Calculated properties

| formula | symmetry | observed | method | remark | result |
|---|---|---|---|---|---|
| rhombohedral ordered NaTa0.5Nb0.5S3 | R3, no. 146 | - | MACE-MPA-0 (machine-learned potential) | - | elastic stiffness coefficient c11 76.81 GPa; elastic stiffness coefficient c12 48.75 GPa; elastic stiffness coefficient c13 32.58 GPa; elastic stiffness coefficient c33 63.77 GPa; elastic stiffness coefficient c44 -4.46 GPa; highest Γ-point phonon frequency of the simulation cell 445.5 cm^-1 |
| trigonal TaNbN | P3m1, no. 156 | - | PET-MAD-S 1.6 (machine-learned potential) | - | elastic stiffness coefficient c11 355.4 GPa; elastic stiffness coefficient c12 149.0 GPa; elastic stiffness coefficient c13 173.9 GPa; elastic stiffness coefficient c33 380.1 GPa; elastic stiffness coefficient c44 -30.26 GPa |
| CsTi2CP | P4mm | - | DFT-r2SCAN | doubtful | elastic stiffness coefficient c11 127.9 GPa; elastic stiffness coefficient c12 61.05 GPa; elastic stiffness coefficient c13 14.78 GPa; elastic stiffness coefficient c33 63.56 GPa; elastic stiffness coefficient c44 -0.56 GPa |
| tetragonal Fe2CoNi | P4/mmm, no. 123 | - | PET-OMat-S (machine-learned potential) | doubtful: the cell is unstable against strain in DFT | elastic stiffness coefficient c11 167.5 GPa; elastic stiffness coefficient c12 190.1 GPa; elastic stiffness coefficient c13 134.5 GPa; elastic stiffness coefficient c33 232.1 GPa; elastic stiffness coefficient c44 98.40 GPa |
| cubic ordered Sr0.5Ca0.5 | Pm-3m, no. 221 | - | DFT-r2SCAN | - | elastic stiffness coefficient c11 11.27 GPa; elastic stiffness coefficient c12 14.11 GPa; elastic stiffness coefficient c44 8.65 GPa |
| tetragonal LiPd2AsO4 | P4/nmm, no. 129 | - | SevenNet-0 (machine-learned potential) | - | elastic stiffness coefficient c11 58.05 GPa; elastic stiffness coefficient c12 60.69 GPa; elastic stiffness coefficient c13 31.91 GPa; elastic stiffness coefficient c33 50.53 GPa; elastic stiffness coefficient c44 13.66 GPa; highest Γ-point phonon frequency of the simulation cell 523.8 cm^-1 |
| trigonal CoPtNi | P3m1, no. 156 | - | DFT-PBEsol | - | elastic stiffness coefficient c11 452.8 GPa; elastic stiffness coefficient c12 177.1 GPa; elastic stiffness coefficient c13 139.1 GPa; elastic stiffness coefficient c33 417.1 GPa; elastic stiffness coefficient c44 92.98 GPa; isotropic Poisson ratio (VRH) 0.298 |
| SrMgF4 | P4/mmm | - | PBE+D3(BJ) | - | elastic stiffness coefficient c11 120.6 GPa; elastic stiffness coefficient c12 65.46 GPa; elastic stiffness coefficient c13 43.12 GPa; elastic stiffness coefficient c33 189.6 GPa; elastic stiffness coefficient c44 -213.3 GPa |
| tetragonal AuCuAl4 | I422, no. 97 | - | EAM (force field) | - | elastic stiffness coefficient c11 78.64 GPa; elastic stiffness coefficient c12 89.18 GPa; elastic stiffness coefficient c13 65.81 GPa; elastic stiffness coefficient c33 98.29 GPa; elastic stiffness coefficient c44 -18.09 GPa |
| rhombohedral ordered K0.5Li0.5NbO3 | R3, no. 146 | - | MACE-MPA-0+D3(BJ) (machine-learned potential) | - | elastic stiffness coefficient c11 123.7 GPa; elastic stiffness coefficient c12 20.72 GPa; elastic stiffness coefficient c13 34.53 GPa; elastic stiffness coefficient c33 183.7 GPa; elastic stiffness coefficient c44 -12.67 GPa; highest Γ-point phonon frequency of the simulation cell 879.9 cm^-1 |
| MnCoCuAl | P4mm | - | DFT-PBE | not the ground state | elastic stiffness coefficient c11 188.3 GPa; elastic stiffness coefficient c12 116.6 GPa; elastic stiffness coefficient c13 122.0 GPa; elastic stiffness coefficient c33 175.4 GPa; elastic stiffness coefficient c44 104.8 GPa; isotropic Poisson ratio (VRH) 0.300 |
| cubic CrFeCoZn | F-43m, no. 216 | - | MACE-MPA-0 (machine-learned potential) | - | elastic stiffness coefficient c11 125.8 GPa; elastic stiffness coefficient c12 155.8 GPa; elastic stiffness coefficient c44 95.61 GPa |
| tetragonal RuCuAl4 | I422, no. 97 | - | DFT-PBE | doubtful: the cell is unstable against strain in DFT | elastic stiffness coefficient c11 125.7 GPa; elastic stiffness coefficient c12 144.0 GPa; elastic stiffness coefficient c13 56.87 GPa; elastic stiffness coefficient c33 157.8 GPa; elastic stiffness coefficient c44 37.88 GPa |
| tetragonal lithium tetraiodoaluminate | P-4m2, no. 115 | - | PBE+D3(BJ) | - | elastic stiffness coefficient c11 23.11 GPa; elastic stiffness coefficient c12 31.18 GPa; elastic stiffness coefficient c13 23.51 GPa; elastic stiffness coefficient c33 21.44 GPa; elastic stiffness coefficient c44 7.14 GPa |
| rhombohedral AgInGe2O6 | R-3, no. 148 | - | DFT-PBEsol | - | elastic stiffness coefficient c11 266.5 GPa; elastic stiffness coefficient c12 90.83 GPa; elastic stiffness coefficient c13 30.36 GPa; elastic stiffness coefficient c33 93.58 GPa; elastic stiffness coefficient c44 -0.58 GPa |
| Th | Fm-3m | C11 = 75.3 GPa (single crystal, 298 K, adiabatic), C12 = 50.69 GPa (α, fcc, single crystal, 240 K), C44 = 47.8 GPa (fcc, single crystal, 300 K, adiabatic) | PET-MAD-S 1.6 (machine-learned potential) | - | elastic stiffness coefficient c11 48.62 GPa; elastic stiffness coefficient c12 77.59 GPa; elastic stiffness coefficient c44 45.25 GPa |
| rhombohedral yttrium orthoaluminate | R-3c, no. 167 | - | DFT-PBE | doubtful: the cell is unstable against strain in DFT | elastic stiffness coefficient c11 250.5 GPa; elastic stiffness coefficient c12 264.9 GPa; elastic stiffness coefficient c13 84.76 GPa; elastic stiffness coefficient c33 348.7 GPa; elastic stiffness coefficient c44 110.9 GPa |
| PdNi2 | P-3m1 | - | DFT-PBEsol | - | elastic stiffness coefficient c11 340.5 GPa; elastic stiffness coefficient c12 154.5 GPa; elastic stiffness coefficient c13 133.8 GPa; elastic stiffness coefficient c33 363.4 GPa; elastic stiffness coefficient c44 81.27 GPa; isotropic Poisson ratio (VRH) 0.318 |
| tetragonal Ag4WO4 | I4/mmm, no. 139 | - | DFT (LDA) | - | elastic stiffness coefficient c11 195.7 GPa; elastic stiffness coefficient c12 169.8 GPa; elastic stiffness coefficient c13 91.72 GPa; elastic stiffness coefficient c33 155.3 GPa; elastic stiffness coefficient c44 -1.66 GPa |
| rhombohedral ordered K0.5Li0.5Ta0.5Nb0.5O3 | R3, no. 146 | - | MACE-MPA-0+D3(BJ) (machine-learned potential) | - | elastic stiffness coefficient c11 155.8 GPa; elastic stiffness coefficient c12 28.39 GPa; elastic stiffness coefficient c13 43.65 GPa; elastic stiffness coefficient c33 206.1 GPa; elastic stiffness coefficient c44 -17.94 GPa; highest Γ-point phonon frequency of the simulation cell 900.6 cm^-1 |
| V2MnCo | P4/mmm | - | DFT-PBEsol | - | elastic stiffness coefficient c11 383.1 GPa; elastic stiffness coefficient c12 151.9 GPa; elastic stiffness coefficient c13 173.3 GPa; elastic stiffness coefficient c33 349.3 GPa; elastic stiffness coefficient c44 81.90 GPa; isotropic Poisson ratio (VRH) 0.327 |
| InCu3O2 | R-3m | - | MACE-MPA-0 (machine-learned potential) | - | elastic stiffness coefficient c11 59.65 GPa; elastic stiffness coefficient c12 50.32 GPa; elastic stiffness coefficient c13 29.90 GPa; elastic stiffness coefficient c33 43.54 GPa; elastic stiffness coefficient c44 -4.93 GPa |
| Zr4CAs4 | I4/mmm | - | PET-OMat-S (machine-learned potential) | - | elastic stiffness coefficient c11 128.1 GPa; elastic stiffness coefficient c12 73.93 GPa; elastic stiffness coefficient c13 55.48 GPa; elastic stiffness coefficient c33 104.7 GPa; elastic stiffness coefficient c44 -0.58 GPa |
| hexagonal AuZnGa | P-62m, no. 189 | - | SevenNet-0 (machine-learned potential) | - | elastic stiffness coefficient c11 99.71 GPa; elastic stiffness coefficient c12 88.83 GPa; elastic stiffness coefficient c13 65.04 GPa; elastic stiffness coefficient c33 65.33 GPa; elastic stiffness coefficient c44 -0.99 GPa |